Calculated properties

Formula  Space group  Case  Method  Remark  Result
HfTi2O6  P-31m  -  DFT-PBEsol  doubtful: two programs disagree under PBEsol  static dielectric constant ε0 78.0
Be3Cd2Zn2S7  R3m  in the unit cell of Be3Cd2Zn2Se7  hybrid DFT (HSE06)  -  computed energy band gap 2.60 eV
HfPtAg2  I4/mmm  -  DFT-PBEsol  -  volume 16.9 Å^3/atom
Li2CdSnTeSe3  Cm  -  DFT (r2SCAN)  -  volume 27.7 Å^3/atom